Simulation summary

TPSS gives Cd2Mn2SSe3 [#1] (ε_[001] = +2.4%, uniaxial) a net magnetic moment μ of 0.00 μ_B/atom.